- monoclinic CaIn3Ga [C2/m, #12]: DFT (r2SCAN) unscreened plasma energy of free electrons 5.11 eV, least unscreened plasma energy over polarisations 3.49 eV, lowest plasmon 11.55 eV, plasmonic quality −ε1/ε2 at 633 nm 0.75, sunlight absorbed by an opaque piece 25 %, daylight through a 10 nm film 16 %
- rhombohedral Sc4Pd2AuZn [R-3m, #166]: DFT (r2SCAN) unscreened plasma energy of free electrons 5.15 eV, least unscreened plasma energy over polarisations 4.74 eV, lowest plasmon 12.19 eV, plasmonic quality −ε1/ε2 at 633 nm 0.57, sunlight absorbed by an opaque piece 40 %, daylight through a 10 nm film 57 %
- rhombohedral Y3Pd4 [R-3, #148]: DFT (r2SCAN) unscreened plasma energy of free electrons 2.95 eV, least unscreened plasma energy over polarisations 2.86 eV, lowest plasmon 10.75 eV, plasmonic quality −ε1/ε2 at 633 nm 0.36, sunlight absorbed by an opaque piece 42 %, daylight through a 10 nm film 38 %
- cubic HfWMn2 [Fm-3m, #225]: DFT (r2SCAN) unscreened plasma energy of free electrons 3.29 eV, lowest plasmon 14.65 eV, sunlight absorbed by an opaque piece 40 %, daylight through a 10 nm film 9 %, mean interband ε2 from 800 to 2500 nm 31